C18H16Cl2 (#2); r²SCAN+rVV10; NN C–H separation 1.08 Å; C–C nearest-neighbor distance 1.34 Å; NN C–Cl separation 1.75 Å
AgPS4 (#2); r²SCAN+rVV10; conduction-band effective mass 0.77 mₑ
Ba2HfVO6 (#139); r²SCAN+U; average Ba Bader charge 1.57 e; average Hf Bader charge 2.64 e; average V Bader charge 2.23 e; average O Bader charge -1.34 e
La4CoSn2 (#11); DFT (r2SCAN); net magnetization 0.0 Bohr magnetons per atom
Ag2AuZn7 (#8); DFT (r2SCAN); reflectance at a wavelength of 450 nm 70 %; reflectance at a wavelength of 550 nm 71 %; reflectance at a wavelength of 633 nm 72 %; reflectance at a wavelength of 650 nm 73 %
Cs3Ca2PaO6 (#12); DFT (r2SCAN); ΔEf -2.8 eV atom⁻¹
C24H30B2N2O2 (#2); r²SCAN+rVV10; splitting of the top two valence bands 0.89 eV
La2RuIrB2N2 (#115); DFT (r2SCAN) (remark: metallic, and in good metals electrons carry most of the heat); ratio of bulk modulus to shear modulus 2.61; longitudinal speed of sound 5.54 km s⁻¹; transverse wave speed cT 2.79 km s⁻¹; average speed of sound 3.13 km s⁻¹; Debye temperature θD 385 K; κL,min 1.1 W/m·K
FeRuRh3 (#11); DFT (r2SCAN); average Fe Bader charge 0.68 e; average Ru Bader charge 0.01 e; average Rh Bader charge -0.23 e
MnIr3Al2 (P-3m1); DFT (r2SCAN); logarithmic volume derivative of the magnetic moment 0.45; incompressibility K 240 GPa
C16H30N2NiO10 (#2); r²SCAN+rVV10; NN H–O separation 0.98 Å; NN H–C separation 1.09 Å; NN C–O separation 1.25 Å; NN N–C separation 1.48 Å; NN Ni–O separation 2.06 Å
La3Ni2Pt2Ge4 (#71); DFT (r2SCAN); volume-specific absorption cross-section σ_abs/V of a small sphere in H₂O (400–700 nm) 16 μm²/μm³; volume-specific absorption cross-section σ_abs/V of a small sphere in H₂O (700–1350 nm) 8.1 μm²/μm³